compound	space group	case	functional	remark	result
Ag₃Te	No. 194	(112̄0) face, film thickness 9.2 Å	AM05	-	electronic density of states near the Fermi level (within about 0.2 eV) 0.267 states/eV per atom
ordered Sn₀.₀₆₂₅Ge₀.₆₈₇₅Si₀.₂₅	No. 1	neutral Si vacancy (site 2 of 4), vs. pure elements, 32 atoms/cell	WC	doubtful: it includes the strain energy of another functional's geometry	defect formation enthalpy ΔH_f 2.32 eV